Computed values

Mg2HfO4 (space group Fd-3m, cubic) | DFT-r2SCAN | mean on site force constant (Mg) 171 N/m | mean on site force constant (Hf) 543 N/m | mean on site force constant (O) 221 N/m
InZr2(PO4)3 (space group R-3c, rhombohedral) | DFT-r2SCAN | mean on site force constant (In) 20 N/m | mean on site force constant (Zr) 386 N/m | mean on site force constant (P) 1002 N/m | mean on site force constant (O) 343 N/m
Ag2HgSI2 (space group Cmc21, orthorhombic) | r2SCAN+rVV10 | mean on site force constant (Ag) 41 N/m | mean on site force constant (Hg) 121 N/m | mean on site force constant (S) 147 N/m | mean on site force constant (I) 56 N/m
NdTeF (space group P4/nmm, tetragonal) | DFT-r2SCAN | mean on site force constant (Nd) 118 N/m | mean on site force constant (Te) 102 N/m | mean on site force constant (F) 58 N/m
Sr2GdRuO6 (space group P21/c) | DFT-r2SCAN | mean on site force constant (Sr) 97 N/m | mean on site force constant (Gd) 247 N/m | mean on site force constant (Ru) 548 N/m | mean on site force constant (O) 167 N/m
Gd2O3 (space group R-3c, rhombohedral) | DFT-r2SCAN | mean on site force constant (Gd) 224 N/m | mean on site force constant (O) 141 N/m
thiospinel Co2MnS4 | DFT-r2SCAN | mean on site force constant (Co) 246 N/m | mean on site force constant (Mn) 135 N/m | mean on site force constant (S) 176 N/m
BiRuO4 (space group Pc, monoclinic) | DFT-r2SCAN | mean on site force constant (Bi) 154 N/m | mean on site force constant (Ru) 489 N/m | mean on site force constant (O) 172 N/m
Ta4N5 (space group I4/m) | DFT-r2SCAN | mean on site force constant (Ta) 290 N/m | mean on site force constant (N) 259 N/m
NiPtIrO6 (space group P-31c, trigonal) | r2SCAN+U | mean on site force constant (Ni) 130 N/m | mean on site force constant (Pt) 656 N/m | mean on site force constant (Ir) 652 N/m | mean on site force constant (O) 242 N/m
SrMn2F6 (space group P-31m, trigonal) | r2SCAN+U | mean on site force constant (Sr) 120 N/m | mean on site force constant (Mn) 176 N/m | mean on site force constant (F) 84 N/m
kotulskite (PdTe) (space group P63/mmc, hexagonal) | DFT-r2SCAN | mean on site force constant (Pd) 71 N/m | mean on site force constant (Te) 83 N/m
Mg2ZnP2 (space group P3m1, trigonal) | DFT-r2SCAN | mean on site force constant (Mg) 84 N/m | mean on site force constant (Zn) 79 N/m | mean on site force constant (P) 131 N/m
Ba7Cr(BO3)6 (space group P-1, triclinic) | r2SCAN+U | mean on site force constant (Ba) 105 N/m | mean on site force constant (Cr) 378 N/m | mean on site force constant (B) 580 N/m | mean on site force constant (O) 279 N/m
LaAgMo2O8 (space group I-4) | DFT-r2SCAN | mean on site force constant (Ag) 41 N/m | mean on site force constant (La) 159 N/m | mean on site force constant (Mo) 890 N/m | mean on site force constant (O) 234 N/m
NaAuF4 (space group I4/mcm) | DFT-r2SCAN | mean on site force constant (Na) 38 N/m | mean on site force constant (Au) 578 N/m | mean on site force constant (F) 145 N/m